Simulation summary

Calculations on titanium trialuminide (TiAl$_3$) in I4/mmm (on the lattice of HfAl3) with DFT-r2SCAN yield a mean distance to the nearest neighbour of 2.810 Å and a mean distance from the Ti site to its 12 nearest neighbours of 2.880 Å.
Calculations on Ba$_2$SnTiO$_6$ in P4/mmm (started as P4/mmm) with DFT-PBE yield a calculated smallest direct gap of 1.992 eV.
Calculations on cesium silicofluoride (Cs$_2$SiF$_6$) in Fm-3m (on the lattice of Tl2SiF6) with DFT-PBEsol yield a static dielectric constant of 4.4.
With HSE06@PBE, we obtain for c-diindium trioxide a calculated band gap of 2.54 eV. In the lab, it shows a band gap of 2.6 eV (cubic, indirect, forbidden).